Simulation summary

| compound | symmetry | system | functional | result | experimental value |
|---|---|---|---|---|---|
| CoCuSi4 | R-3m | at 4 GPa | PBEsol | (V − V_0)/V_0 -2.502 % | - |
| TaSbS5 | Pm, no. 6 | - | PBE | mean bond length between the Sb site and its 6 nearest neighbours 3.014 Å | - |
| wurtzite InP | - | - | r²SCAN | minimum optical phonon frequency ω_min at the Γ point (imaginary modes negative) 53.88 cm^-1 | - |
| Mg3Cu2O5 | I4/mmm, no. 139 | - | PBE | incompressibility 153 GPa | - |
| Li4SrSe2I2 | P4/mmm, no. 123 | - | GW (G0W0 from PBE) | theoretical bandgap energy 3.85 eV | - |
| SnS | Pnma, no. 62 | -2% uniaxial strain along [001] | HSE06@PBE | theoretical bandgap energy 0.83 eV | unstrained SnS (Pnma): band gap 1.08 eV (300 K, optical absorption) |
| Ba2V2AgO6 | I4/mmm, no. 139 | - | PBE+U | formation energy per atom -2.00 eV/atom | - |
| K2S3 | Cmc21, no. 36 | -1.5% biaxial strain in the (001) plane | PBEsol | theoretical minimum direct band gap 1.276 eV | - |
| SbB7N8 | Cmm2, no. 35 | - | rev-vdW-DF2 | volumetric mass density 3.482 g/cm³; average distance from each atom to its closest neighbor 1.498 Å; lattice parameter a 5.342 Å; cell parameter along the b axis 12.04 Å; c-axis length 4.590 Å; mean bond length between the Sb site and its 3 nearest neighbours 1.903 Å | - |
| ordered Si0.5Ge0.5 | Imm2, no. 44 | -1.5% biaxial strain in the (001) plane | Tersoff (force field) | V/N 22.2 Å^3/atom | - |
| Pt3Au | Pm-3m | on the lattice of Ni3Au | PBEsol | D(E) averaged from about 0.2 eV below to about 0.2 eV above E_F 0.823 states/eV per atom; average band velocity magnitude at E_F 5.076 10⁵ m/s | - |
| ordered InTe0.5S0.5 | R-3m, no. 166 | - | PBE | D(E) averaged from about 0.2 eV below to about 0.2 eV above E_F 0.518 states/eV per atom; average band velocity magnitude at E_F 6.906 10⁵ m/s | - |